Relaxed structures from a DFT study of these cases:
- an O vacancy with added 2 H near the interface of orthorhombic Hf0.5Zr0.5O2(100) on amorphous SiO2
- an O vacancy near the interface of orthorhombic Hf0.5Zr0.5O2(100) on amorphous SiO2

They can include metastable forms and reference structures, such as a clean host or a free molecule. Learned potentials proposed many of the starting structures, and made any amorphous part.

A periodic cell (H2Hf25O173Si37Zr25, charge +4), relaxed in r2SCAN:
262
Lattice="11.3069 0 0 0.0483 11.343 0 0 0 25.8547" pbc="T T T"
O 11.164 10.272 0.022
O 2.852 5.987 0.132
O 6.729 1.029 0.169
O 4.935 7.632 0.169
O 7.253 8.801 0.246
O 9.294 1.839 0.292
O 0.315 6.73 0.299
O 2.433 10.886 0.356
O 4.842 4.041 0.455
Zr 2.455 1.804 0.91
Zr 9.121 4.068 0.91
Hf 1.075 4.922 0.878
Hf 3.533 9.233 0.951
Zr 11.289 8.576 1.121
Zr 4.639 5.826 1.21
Zr 6.832 10.65 1.248
Hf 10.474 0.577 1.419
Hf 5.933 2.721 1.367
Hf 8.232 7.346 1.357
O 4.272 1.527 1.796
O 10.928 3.637 1.827
O 6.59 6.126 1.838
O 8.801 10.691 1.757
O 1.851 8.413 1.871
O 7.72 3.273 2.447
O 5.353 10.07 2.435
O 0.949 1.043 2.472
O 2.058 3.365 2.457
O 9.929 7.876 2.517
O 8.915 5.556 2.558
O 4.183 7.893 2.595
O 3.298 5.547 2.671
O 11.054 10.182 2.671
O 6.532 0.978 2.771
O 0.744 6.065 2.927
O 7.497 8.609 2.965
O 9.808 1.565 3.147
O 5.327 3.89 3.085
O 3.032 10.688 3.083
Zr 2.446 7.287 3.54
Zr 4.62 0.474 3.597
Zr 0.297 2.796 3.583
Zr 7.063 5.051 3.603
Zr 9.27 9.639 3.657
Hf 10.331 6.248 3.948
Hf 5.643 8.559 3.915
Hf 1.269 10.834 3.949
Hf 7.974 1.773 4.021
Hf 3.447 4.014 3.988
O 3.495 1.913 4.515
O 10.364 4.178 4.535
O 5.832 6.495 4.457
O 1.259 8.732 4.492
O 8.152 11.061 4.596
O 9.602 8.023 5.014
O 0.52 1.219 5.061
O 7.332 3.504 5.101
O 2.77 5.768 5.12
O 5.075 10.311 5.074
O 8.481 5.761 5.152
O 3.942 8.064 5.221
O 10.706 10.308 5.249
O 1.69 3.496 5.258
O 6.202 1.256 5.368
O 0.182 6.441 5.732
O 6.976 8.785 5.66
O 4.669 4.19 5.752
O 2.424 11.014 5.789
O 9.188 1.955 5.871
Zr 9.155 4.048 6.237
Zr 4.585 6.314 6.213
Zr 0.131 8.553 6.21
Zr 2.337 1.74 6.285
Zr 6.877 10.844 6.254
Hf 10.407 0.508 6.527
Hf 8.127 7.335 6.46
Hf 5.86 2.848 6.644
Hf 1.421 5.087 6.619
Hf 3.679 9.641 6.582
O 6.443 6.106 7.04
O 1.972 8.482 7.124
O 4.168 1.664 7.243
O 10.966 3.915 7.251
O 8.645 10.793 7.327
O 9.896 7.888 7.592
O 0.75 1.147 7.676
O 3.201 5.63 7.718
O 5.446 10.21 7.741
O 7.661 3.418 7.773
O 8.822 5.636 7.78
O 4.341 7.96 7.816
O 11.078 10.149 7.791
O 2.071 3.362 7.955
O 6.546 1.145 8.057
O 7.498 8.31 8.248
O 0.817 6.205 8.354
O 3.073 10.781 8.435
O 5.315 3.896 8.483
O 9.662 1.567 8.684
Zr 9.196 9.453 8.776
Zr 6.962 5.283 8.855
Zr 2.556 7.424 8.851
Zr 4.765 0.583 9.02
Zr 0.307 2.927 8.977
Hf 10.282 6.272 9.103
Hf 1.212 10.816 9.134
H 10.043 0.859 9.225
Hf 5.704 8.7 9.23
Hf 3.495 4.061 9.344
Hf 7.739 2.144 9.361
O 5.7 6.622 9.648
O 1.211 8.792 9.641
O 10.242 4.245 9.846
O 3.6 1.966 10.024
O 9.787 8.016 10.144
O 0.51 1.21 10.212
O 2.768 5.829 10.285
O 10.5 10.422 10.302
O 8.432 6.017 10.352
O 7.297 3.788 10.506
O 3.901 8.207 10.452
O 7.542 9.354 10.498
O 5.187 10.386 10.456
O 1.635 3.545 10.615
O 6.363 1.351 10.657
O 0.041 6.466 11.026
O 4.684 4.333 11.112
O 2.189 10.891 11.158
O 9.092 2.197 11.337
Zr 4.452 6.461 11.444
Zr 0.193 8.577 11.409
Zr 2.243 1.607 11.547
Zr 9.059 4.443 11.57
Hf 8.312 7.708 11.612
Hf 10.357 0.396 11.795
H 8.451 1.748 11.933
Hf 1.337 5.287 11.917
Zr 6.682 10.797 11.945
O 6.452 6.742 12.028
Hf 5.889 3.13 12.24
O 1.888 8.193 12.231
O 8.495 0.005 12.277
Hf 3.332 9.575 12.344
O 10.899 4.037 12.517
O 0.441 1.566 12.741
O 9.843 8.3 12.788
O 3.109 5.883 12.905
O 8.815 6.017 12.938
O 3.523 1.136 12.983
O 11.044 10.331 13.016
O 4.602 7.943 13.1
O 7.155 8.871 13.053
O 6.119 1.31 13.208
O 7.387 4.097 13.242
O 1.946 3.439 13.311
O 5.08 10.48 13.281
Si 6.153 7.647 13.402
Si 0.344 2.992 13.495
O 4.578 3.513 13.688
O 0.865 5.936 13.787
Si 4.782 0.637 13.903
Si 10.332 9.25 14.046
Si 7.84 5.452 14.143
O 2.564 9.953 14.111
Si 2.332 6.217 14.381
Si 3.187 3.616 14.49
O 6.673 6.569 14.51
O 0.292 8.627 14.786
O 11.005 2.791 14.896
O 9.151 9.565 15.087
O 2.611 7.565 15.184
Si 1.834 8.99 15.188
O 2.922 4.997 15.262
O 4.725 0.78 15.502
O 2.821 2.422 15.507
O 8.65 5.143 15.473
O 0.308 0.353 15.939
Si 11.012 1.825 16.211
Si 4.034 1.925 16.473
O 9.534 7.412 16.485
O 9.452 1.649 16.563
O 4.972 3.254 16.603
Si 9.172 8.986 16.652
O 1.729 9.628 16.668
Si 9.398 5.83 16.775
O 10.775 5.028 17.038
Si 0.504 10.582 17.143
O 0.521 2.658 17.316
O 7.441 3.127 17.315
O 10.404 9.776 17.348
O 7.739 9.175 17.408
Si 5.999 3.639 17.811
O 3.596 1.455 17.945
Si 8.648 2.217 17.853
Si 11.06 3.836 18.129
O 8.601 5.6 18.13
O 6.066 5.211 18.204
O 0.779 0.05 18.492
O 8.053 0.963 18.653
O 9.701 3.129 18.694
Si 7.045 8.945 18.903
O 5.538 2.762 19.082
Si 7.32 5.851 19.056
O 5.431 9.066 19.164
O 0.679 4.341 19.314
O 7.327 7.425 19.326
Si 4.229 1.871 19.408
O 1.27 6.915 19.667
O 7.761 9.999 19.889
Si 8.423 0.097 19.965
O 0.538 9.391 20.03
Si 0.291 10.97 19.967
O 10.046 11.272 20.082
O 4.698 0.539 20.158
Si 1.159 5.451 20.352
O 3.06 8.751 20.416
O 3.275 2.672 20.453
O 7.475 5.076 20.456
Si 1.525 8.252 20.552
Si 4.667 8.794 20.593
O 2.616 5.126 20.944
O 0.99 0.444 21.123
O 7.957 0.932 21.239
O 5.074 4.392 21.213
O 5.172 7.428 21.316
Si 3.564 3.944 21.448
O 0.148 5.523 21.621
Si 4.69 0.142 21.733
Si 6.577 4.622 21.719
O 5.071 9.917 21.696
O 1.04 7.947 22.081
O 7.191 3.262 22.314
O 3.262 0.385 22.396
Si 7.218 1.663 22.431
Si 1.692 0.637 22.541
O 5.739 1.035 22.579
Si 0.418 6.615 22.783
O 6.489 5.776 22.859
Si 5.452 7.019 22.855
O 3.387 3.702 23.054
O 1.412 2.114 23.155
O 4.07 6.684 23.628
O 10.371 6.742 23.656
O 6.165 8.226 23.705
O 1.204 10.91 23.657
O 8.09 1.371 23.78
O 1.57 6.179 23.832
Si 2.53 2.832 24.106
Si 2.792 6.905 24.608
O 3.336 1.718 24.96
O 2.608 8.434 25.143
Si 10.173 6.403 25.228
Si 5.889 8.661 25.205
Si 1.123 11.092 25.234
Si 7.921 1.863 25.271
O 1.883 3.547 25.48
O 10.675 4.742 25.494
O 5.208 10.077 25.633
O 7.425 3.363 25.664
O 0.599 1.213 25.8
O 8.635 5.853 25.798
O 9.668 7.955 25.828

A periodic cell (H2Hf25O173Si37Zr25, charge +4), relaxed in r2SCAN:
262
Lattice="11.3069 0 0 0.0483 11.343 0 0 0 25.8547" pbc="T T T"
O 11.165 10.269 0.023
O 6.721 1.032 0.137
O 2.837 5.995 0.137
O 4.918 7.637 0.176
O 7.238 8.8 0.246
O 9.288 1.843 0.303
O 0.298 6.733 0.308
O 4.838 4.056 0.435
O 2.428 10.898 0.363
Zr 2.433 1.814 0.899
Zr 9.114 4.075 0.908
Hf 1.064 4.923 0.87
Hf 3.52 9.244 0.967
Zr 11.277 8.578 1.132
Zr 4.622 5.829 1.214
Zr 6.821 10.659 1.235
Hf 5.927 2.73 1.339
Hf 10.465 0.573 1.419
Hf 8.219 7.354 1.362
O 4.259 1.54 1.774
O 10.918 3.649 1.827
O 6.572 6.139 1.845
O 8.792 10.684 1.754
O 1.836 8.416 1.881
O 7.704 3.28 2.434
O 2.045 3.374 2.444
O 5.336 10.068 2.423
O 0.933 1.051 2.476
O 9.914 7.883 2.531
O 8.899 5.561 2.563
O 4.159 7.886 2.598
O 6.528 0.978 2.719
O 3.278 5.552 2.675
O 11.04 10.188 2.685
O 0.725 6.072 2.938
O 7.482 8.606 2.969
O 9.797 1.568 3.138
O 5.311 3.894 3.066
O 3.007 10.691 3.071
Zr 4.601 0.497 3.553
Zr 0.289 2.803 3.583
Zr 7.049 5.051 3.599
Zr 2.419 7.285 3.554
Zr 9.259 9.64 3.664
Hf 5.619 8.532 3.897
Hf 7.961 1.778 3.989
Hf 3.433 4.019 3.986
Hf 10.314 6.246 3.962
Hf 1.256 10.847 3.96
O 3.458 1.908 4.491
O 10.348 4.176 4.533
O 5.812 6.482 4.463
O 1.23 8.748 4.5
O 8.093 11.057 4.571
O 9.578 8.027 5.031
O 5.021 10.299 5.046
O 0.509 1.237 5.08
O 7.319 3.494 5.086
O 2.749 5.766 5.124
O 6.104 1.274 5.249
O 8.461 5.754 5.168
O 3.92 8.054 5.226
O 1.684 3.495 5.256
O 10.653 10.338 5.283
O 6.949 8.778 5.64
O 4.653 4.183 5.744
O 0.168 6.444 5.738
O 9.155 1.937 5.842
O 2.412 11.012 5.785
Zr 6.734 10.841 6.11
Zr 9.136 4.036 6.243
Zr 4.561 6.305 6.219
Zr 0.097 8.566 6.212
Zr 2.36 1.744 6.293
Hf 8.1 7.332 6.482
Hf 10.44 0.576 6.579
Hf 5.869 2.844 6.626
Hf 1.397 5.069 6.628
Hf 3.628 9.63 6.608
O 6.419 6.123 7.076
O 1.938 8.488 7.136
O 4.205 1.634 7.245
O 10.949 3.902 7.239
O 8.577 10.847 7.343
O 9.893 7.875 7.613
O 0.815 1.101 7.671
O 3.179 5.607 7.718
O 5.453 10.201 7.722
H 8.045 0.256 7.765
O 7.632 3.454 7.753
O 8.795 5.636 7.799
O 4.32 7.941 7.818
O 11.013 10.149 7.805
O 6.662 1.147 7.866
O 2.044 3.323 7.961
O 7.509 8.359 8.228
O 0.794 6.177 8.359
O 3.083 10.751 8.437
O 5.291 3.894 8.479
O 9.699 1.597 8.611
Zr 6.932 5.245 8.877
Zr 2.535 7.394 8.858
Zr 9.246 9.39 8.85
Zr 4.876 0.548 9.001
Zr 0.214 2.824 8.964
Hf 10.272 6.209 9.121
Hf 1.209 10.776 9.136
Hf 5.692 8.676 9.225
Hf 7.91 2.14 9.317
Hf 3.462 4.02 9.343
O 1.195 8.744 9.641
O 5.734 6.638 9.692
O 10.196 4.193 9.858
O 3.715 1.935 10.041
O 0.545 1.15 10.204
O 9.758 7.947 10.164
O 6.662 0.917 10.327
O 2.744 5.799 10.29
O 8.403 5.952 10.391
O 3.87 8.17 10.431
O 10.564 10.296 10.359
O 7.531 9.273 10.506
O 5.113 10.309 10.463
O 1.642 3.487 10.617
O 7.271 3.687 10.582
O 0.039 6.424 11.029
O 4.661 4.367 11.127
O 2.232 10.873 11.132
O 9.118 2.181 11.386
Zr 0.204 8.536 11.438
Zr 2.266 1.576 11.503
Zr 4.419 6.478 11.456
Zr 9.045 4.406 11.613
Hf 10.369 0.381 11.739
Hf 8.299 7.648 11.657
H 8.438 1.736 11.937
Hf 1.337 5.248 11.921
Zr 6.741 10.761 11.856
O 6.425 6.623 12.114
O 1.922 8.215 12.229
Hf 3.376 9.595 12.319
O 8.572 11.299 12.294
Hf 5.854 3.361 12.4
O 10.899 4.018 12.517
O 0.459 1.546 12.709
O 9.84 8.314 12.794
O 3.095 5.877 12.93
O 3.489 1.176 13.004
O 6.063 1.43 12.952
O 8.849 6.017 12.98
O 7.158 8.812 13.042
O 11.05 10.357 13.023
O 4.614 7.957 13.102
O 5.143 10.543 13.239
O 1.921 3.454 13.355
O 7.423 4.137 13.384
Si 6.15 7.611 13.436
Si 0.335 2.953 13.481
O 0.827 5.991 13.748
Si 4.818 0.707 13.808
O 4.536 3.621 13.804
Si 10.335 9.282 14.044
O 2.606 9.982 14.091
Si 7.898 5.506 14.23
Si 2.281 6.249 14.379
Si 3.11 3.655 14.564
O 6.715 6.607 14.592
O 0.307 8.667 14.777
O 10.981 2.769 14.878
O 9.159 9.566 15.103
O 2.612 7.594 15.162
Si 1.855 9.03 15.162
O 2.793 5.03 15.316
O 4.863 0.911 15.404
O 8.714 5.196 15.549
O 2.842 2.429 15.562
O 0.333 0.365 15.935
Si 11.015 1.824 16.205
Si 4.125 1.963 16.45
O 9.46 1.635 16.571
O 5.002 3.328 16.622
O 9.596 7.448 16.553
Si 9.201 9.016 16.677
O 1.763 9.651 16.651
Si 9.464 5.872 16.851
O 10.835 5.058 17.089
Si 0.543 10.601 17.14
O 0.531 2.664 17.299
O 7.476 3.165 17.303
O 7.769 9.195 17.439
O 10.432 9.819 17.355
Si 6.046 3.688 17.823
O 3.727 1.429 17.914
Si 8.66 2.229 17.85
Si 11.089 3.829 18.144
O 6.129 5.254 18.23
O 8.673 5.631 18.208
O 0.831 0.056 18.495
O 8.037 0.989 18.651
O 9.722 3.127 18.694
Si 7.063 8.965 18.928
O 5.598 2.797 19.09
Si 7.372 5.882 19.108
O 5.442 9.057 19.169
O 0.703 4.297 19.349
Si 4.302 1.879 19.392
O 7.372 7.456 19.377
O 1.25 6.895 19.666
O 7.747 10.04 19.914
Si 8.433 0.127 19.958
O 0.534 9.384 20.013
Si 0.303 10.967 19.953
O 10.058 11.285 20.032
O 4.77 0.56 20.164
O 3.313 2.68 20.41
Si 1.161 5.436 20.366
O 3.053 8.725 20.395
O 7.501 5.098 20.505
Si 1.514 8.24 20.539
Si 4.658 8.782 20.588
O 2.623 5.126 20.952
O 0.987 0.424 21.129
O 8.007 0.979 21.236
O 5.085 4.407 21.209
O 5.167 7.421 21.32
Si 3.579 3.939 21.43
O 0.149 5.513 21.635
Si 4.71 0.143 21.732
Si 6.579 4.63 21.745
O 5.038 9.909 21.693
O 1.028 7.945 22.071
O 7.172 3.265 22.344
O 3.277 0.427 22.373
Si 7.242 1.665 22.437
Si 1.702 0.638 22.537
O 5.782 0.994 22.595
Si 0.408 6.62 22.785
O 6.47 5.778 22.89
Si 5.436 7.023 22.863
O 3.395 3.684 23.035
O 1.404 2.113 23.148
O 4.051 6.697 23.633
O 10.36 6.753 23.657
O 6.147 8.235 23.707
O 1.232 10.908 23.659
O 8.128 1.377 23.777
O 1.555 6.192 23.842
Si 2.526 2.834 24.093
Si 2.776 6.919 24.616
O 3.326 1.723 24.956
Si 10.16 6.411 25.23
O 2.59 8.445 25.156
Si 5.871 8.664 25.209
Si 1.124 11.089 25.233
Si 7.926 1.866 25.265
O 1.873 3.554 25.464
O 10.664 4.747 25.487
O 5.193 10.082 25.633
O 7.424 3.366 25.652
O 0.588 1.212 25.794
O 8.624 5.86 25.802
O 9.657 7.962 25.835

A periodic cell (H2Hf25O173Si37Zr25, charge +4), relaxed in r2SCAN:
262
Lattice="11.3069 0 0 0.0483 11.343 0 0 0 25.8547" pbc="T T T"
O 11.171 10.273 0.018
O 6.726 1.032 0.126
O 2.839 5.996 0.142
O 4.915 7.641 0.184
O 9.293 1.836 0.297
O 0.298 6.73 0.309
O 7.238 8.796 0.264
O 4.842 4.049 0.434
O 2.433 10.898 0.363
Zr 2.447 1.817 0.895
Zr 9.122 4.073 0.9
Hf 1.068 4.918 0.859
Hf 3.523 9.248 0.979
Zr 11.292 8.58 1.124
Zr 4.633 5.825 1.204
Zr 6.829 10.668 1.233
Hf 5.938 2.725 1.335
Hf 10.477 0.573 1.416
Hf 8.233 7.353 1.37
O 4.273 1.531 1.771
O 10.925 3.642 1.819
O 6.578 6.134 1.845
O 8.799 10.674 1.759
O 1.849 8.4 1.883
O 7.718 3.277 2.431
O 2.058 3.381 2.435
O 5.374 10.066 2.448
O 0.949 1.053 2.472
O 9.937 7.881 2.527
O 8.907 5.558 2.557
O 4.179 7.898 2.616
O 6.542 0.98 2.708
O 3.317 5.554 2.686
O 11.058 10.19 2.678
O 0.749 6.052 2.929
O 7.505 8.574 3.007
O 9.806 1.559 3.134
O 5.329 3.88 3.067
O 3.027 10.679 3.056
Zr 4.622 0.494 3.553
Zr 0.303 2.807 3.576
Zr 7.053 5.043 3.593
Zr 2.444 7.275 3.556
Zr 9.273 9.645 3.663
Hf 10.338 6.228 3.942
Hf 5.638 8.525 3.92
Hf 7.97 1.777 3.985
Hf 3.448 4.012 3.991
Hf 1.279 10.849 3.95
O 3.459 1.897 4.477
O 10.356 4.168 4.525
O 5.845 6.483 4.482
O 1.25 8.748 4.483
O 8.086 11.047 4.582
O 9.59 8.009 5.014
O 0.524 1.24 5.071
O 7.327 3.493 5.092
O 2.76 5.76 5.125
O 5.033 10.293 5.069
O 6.098 1.282 5.228
O 8.482 5.735 5.158
O 3.94 8.042 5.241
O 1.7 3.492 5.251
O 10.654 10.336 5.276
O 4.66 4.173 5.746
O 0.181 6.444 5.719
O 6.964 8.772 5.718
O 9.158 1.934 5.815
O 2.428 11.003 5.779
Zr 6.73 10.864 6.128
Zr 4.566 6.292 6.245
Zr 0.12 8.557 6.175
Zr 2.38 1.743 6.292
Zr 9.144 4.021 6.26
Hf 8.127 7.287 6.426
Hf 10.468 0.609 6.56
Hf 5.896 2.838 6.635
Hf 1.4 5.059 6.624
Hf 3.64 9.618 6.618
O 6.427 6.104 7.081
O 1.937 8.486 7.123
O 4.217 1.623 7.245
O 10.963 3.878 7.204
O 8.564 10.814 7.373
O 9.901 7.921 7.604
O 0.856 1.099 7.657
O 3.165 5.604 7.719
H 8.019 0.235 7.78
O 6.68 1.131 7.822
O 7.66 3.438 7.784
O 8.797 5.673 7.802
O 4.286 7.933 7.842
O 5.486 10.178 7.779
O 11.08 10.174 7.766
O 2.042 3.326 7.967
O 0.774 6.186 8.338
O 7.508 8.3 8.291
O 3.116 10.734 8.437
O 9.74 1.582 8.507
O 5.274 3.877 8.469
Zr 9.441 9.506 8.811
Zr 6.903 5.195 8.892
Zr 2.486 7.387 8.859
Zr 4.897 0.568 9.008
Zr 0.208 2.829 8.967
H 7.759 7.701 9.007
Hf 1.265 10.808 9.148
Hf 10.268 6.269 9.15
Hf 5.538 8.725 9.343
Hf 7.974 2.092 9.386
Hf 3.445 4.013 9.365
O 1.137 8.761 9.621
O 5.735 6.648 9.695
O 10.261 4.285 9.819
O 3.711 1.93 10.062
O 0.587 1.172 10.18
O 9.662 8.026 10.171
O 6.707 0.802 10.263
O 2.729 5.798 10.286
O 10.554 10.391 10.315
O 8.388 5.937 10.38
O 3.827 8.166 10.449
O 4.978 10.377 10.543
O 1.641 3.499 10.627
O 7.232 3.657 10.564
O 7.27 9.104 10.59
O 0.033 6.51 11.022
O 9.23 2.212 11.139
O 4.661 4.363 11.124
O 2.182 10.853 11.133
Zr 2.238 1.575 11.522
Zr 4.414 6.449 11.467
Zr 0.191 8.639 11.471
Zr 9.055 4.292 11.556
Hf 10.247 0.499 11.705
Hf 8.29 7.59 11.733
Hf 1.288 5.277 11.909
Zr 6.718 10.702 11.893
O 6.396 6.555 12.149
O 1.895 8.264 12.246
O 8.542 11.191 12.271
Hf 5.869 3.327 12.395
Hf 3.371 9.631 12.353
O 10.893 4.023 12.516
O 0.41 1.549 12.705
O 9.851 8.283 12.824
O 6.002 1.391 12.908
O 3.054 5.884 12.914
O 3.443 1.059 13.012
O 8.828 5.944 12.969
O 11.004 10.371 12.961
O 4.605 7.936 13.1
O 7.172 8.729 13.138
O 1.918 3.427 13.338
O 5.163 10.493 13.316
O 7.416 4.06 13.412
Si 0.327 2.956 13.481
Si 6.128 7.546 13.476
Si 4.799 0.672 13.819
O 4.515 3.581 13.773
O 0.8 5.981 13.753
Si 10.321 9.322 14.03
O 2.615 9.985 14.133
Si 7.891 5.438 14.23
Si 2.256 6.243 14.376
Si 3.1 3.641 14.548
O 6.683 6.513 14.614
O 0.294 8.718 14.775
O 10.999 2.787 14.89
O 9.153 9.606 15.101
O 2.577 7.584 15.17
Si 1.842 9.032 15.181
O 2.791 5.021 15.294
O 4.864 0.923 15.408
O 8.732 5.171 15.546
O 2.834 2.425 15.56
O 0.334 0.37 15.943
Si 11.022 1.833 16.211
Si 4.12 1.972 16.45
O 9.581 7.456 16.521
O 9.464 1.65 16.567
O 4.993 3.341 16.619
Si 9.191 9.026 16.662
O 1.749 9.641 16.676
Si 9.465 5.88 16.836
O 10.843 5.079 17.095
Si 0.529 10.601 17.146
O 0.532 2.674 17.309
O 7.471 3.171 17.294
O 7.759 9.196 17.429
O 10.417 9.822 17.361
Si 8.66 2.243 17.842
Si 6.042 3.698 17.816
O 3.725 1.438 17.914
Si 11.088 3.845 18.145
O 6.128 5.263 18.227
O 8.672 5.65 18.196
O 0.814 0.062 18.5
O 8.043 0.998 18.641
O 9.715 3.146 18.687
Si 7.057 8.971 18.919
O 5.598 2.808 19.085
Si 7.374 5.892 19.1
O 5.436 9.062 19.167
Si 4.304 1.887 19.39
O 0.7 4.306 19.355
O 7.366 7.465 19.377
O 1.256 6.904 19.672
O 7.74 10.049 19.903
Si 8.427 0.136 19.95
O 0.529 9.39 20.022
Si 0.294 10.972 19.958
O 10.049 11.289 20.049
O 4.776 0.57 20.162
O 3.317 2.687 20.41
Si 1.162 5.444 20.369
O 3.052 8.742 20.401
O 7.505 5.108 20.498
Si 1.516 8.249 20.544
Si 4.659 8.793 20.588
O 2.623 5.132 20.957
O 0.983 0.433 21.13
O 7.989 0.992 21.222
O 5.088 4.42 21.203
O 5.162 7.432 21.326
Si 3.584 3.947 21.427
O 0.152 5.521 21.639
Si 4.715 0.153 21.729
Si 6.582 4.643 21.738
O 5.048 9.92 21.692
O 1.036 7.952 22.078
O 7.173 3.278 22.342
O 3.279 0.429 22.366
Si 7.238 1.678 22.43
Si 1.705 0.643 22.532
O 5.778 1.008 22.598
Si 0.413 6.627 22.788
O 6.473 5.788 22.886
Si 5.438 7.032 22.866
O 3.407 3.687 23.033
O 1.411 2.118 23.146
O 4.055 6.703 23.643
O 10.363 6.761 23.658
O 6.148 8.241 23.718
O 1.239 10.912 23.656
O 8.133 1.385 23.765
O 1.557 6.197 23.848
Si 2.537 2.834 24.087
Si 2.778 6.924 24.622
O 3.336 1.721 24.951
Si 10.162 6.415 25.228
O 2.588 8.449 25.166
Si 5.874 8.665 25.22
Si 1.131 11.093 25.23
Si 7.934 1.866 25.255
O 1.884 3.554 25.457
O 10.666 4.747 25.479
O 7.433 3.366 25.648
O 5.198 10.085 25.647
O 0.598 1.215 25.794
O 8.629 5.863 25.803
O 9.662 7.966 25.837
